Crystal	Symmetry	Theory	Result
tetragonal CsCdP	#129	r²SCAN+rVV10 shifted to the HSE06 gap	RI at 589 nm (polarization ⊥ c) 3.34; refractive index for 589 nm light polarised parallel to the c-axis 2.99
C8H8Br2CoN2S2	C2/c	r²SCAN+rVV10	N 2p electron count per atom (filled states) 3.8; centre of gravity of the occupied N 2p states with respect to the top of the valence band -6.79 eV; H 1s electron count per atom (filled states) 0.6; centre of gravity of the occupied H 1s states with respect to the top of the valence band -7.17 eV; Co 3d electron count per atom (filled states) 7.4; centre of gravity of the occupied Co 3d states with respect to the top of the valence band -2.19 eV
triclinic (H$_3$O)TcO$_4$	#1	r²SCAN+rVV10	electron effective mass 4.10 m_e
orthorhombic MnCmO$_3$	#62	r²SCAN+U	hole effective mass along [010] 2.1 m_e; m$_h$* along a 2.6 m_e; hole eff. mass (c direction) 4.2 m_e
rhombohedral FrIF$_6$	#148	r²SCAN+SOC	energy separation of the spin-split valence bands 0.00 meV; linear spin-splitting coefficient for holes 0.00 eV Å; conduction-band spin splitting Δ$_c$ 0.00 meV; spin-splitting parameter α of the conduction band 0.00 eV Å
rhombohedral Li$_2$CoMn$_3$O$_8$	#166	r²SCAN+U	minimum Mn–O interatomic distance 1.90 Å; minimum Li–O interatomic distance 1.91 Å; minimum Co–O interatomic distance 2.07 Å
monoclinic CaSc$_2$Po$_4$	#10	r²SCAN+rVV10 shifted to the HSE06 gap	zero-frequency electronic refractive index 3.20; ε$_{inf}$ 10.2; n(589 nm) 3.97; long-wavelength Δn 0.363; optical anisotropy Δn (589 nm) 0.544; photon energy hν at the 1 per micron onset of direct absorption 1.47 eV
monoclinic Ni$_3$Ir$_2$Pt$_2$	#12	r2SCAN meta-GGA	magnetization 0.52 T; spin polarization P at the Fermi energy -34 %
orthorhombic CsPbInSe$_3$	#63	r²SCAN+rVV10	principal EFG component V$_{zz}$ at the In site -12.3 ×10²¹ V/m²; (V$_{xx}$ − V$_{yy}$)/V$_{zz}$ at the In site 0.35; absolute value of eQV_zz/h at the indium nucleus 230 MHz; highest NQR transition frequency for In 38.0 MHz
tetragonal Ca$_4$SiP	#123	r2SCAN meta-GGA	Si 3p electron count per atom (filled states) 4.5; occupied Si 3p band center relative to the Fermi level -1.79 eV; P 3p electron count per atom (filled states) 4.9; occupied P 3p band center relative to the Fermi level -3.15 eV
orthorhombic Pb$_4$Sn$_2$Sb$_2$O$_{13}$	#44	r2SCAN meta-GGA	average Bader charge of Pb 1.39 e; average Bader charge of Sn 2.61 e; average Bader charge of Sb 3.10 e; average Bader charge of O -1.31 e
rhombohedral LaGaF$_6$	#166	r2SCAN meta-GGA	electron DOS effective mass 47 m_e; N$_c$ at 300 K 8e+21 per cm³; energy separation to the next conduction band 0.00 eV; hole effective mass 2.6 m_e; valence-band density-of-states effective mass 3.4 m_e; effective valence band density of states (300 K) 1.5e+20 per cm³